Compound & Space group & System & Method & Remark & Result \\
\hline
cation-codoped polar orthorhombic ZrO$_2$ containing In (12.5% of cation sites) and Nb (12.5% of cation sites) & - & σ = 0, single SQS configuration, Zr$_{24}$In$_4$Nb$_4$O$_{64}$ & r2SCAN+rVV10 & - & mean BEC of In 3.71 e; mean BEC of Zr 5.40 e; mean BEC of Nb 6.27 e; mean BEC of O -2.65 e \\
(001)-oriented monoclinic ZrO$_2$ after surface hydroxylation (7.5 × 10¹⁴ OH/cm² in bridging sites) & - & surface O atom (bonded to H and 2 Zr, and to Mo of the adsorbate; 0.1 Å above the adsorbate-free surface's top heavy atom) beside the adsorbed product of the step O-H* + MoO2Cl2 → O-MoO2Cl* + HCl, adsorbed at an areal density of 0.93/nm² & PBEsol ΔSCF on r2SCAN+rVV10 geometries & its lab check passed, but had no case like this; the product may have lower forms & O 1s core-electron binding energy (CEBE) from the adsorbate-free substrate's vacuum level on a scale anchored to one measured line 537.06 eV; O 1s chemical shift referenced to the substrate's own O 1s line 1.93 eV \\
parallel bilayer of SnS2 on GaSe midway between AbbA BcA and AbbA CaB stacking & - & atomic planes listed from the bottom, A/B/C for anions, layers strained to share one in-plane unit cell & optB86b-vdW & not checked against measurements & electrostatic potential difference (vacuum above minus vacuum below) -100.6 mV \\
ordered Hf$_{0.5}$Zr$_{0.5}$O$_2$ & Pc & W at the Hf position, net magnetization 1 μB (q = +1), 2 μB (q = 0) & HISS & the host also self-traps holes; such barriers missed their lab check, and real ones can be far lower & activation barrier for capture of a hole at charge 0, Marcus model 1.97 eV \\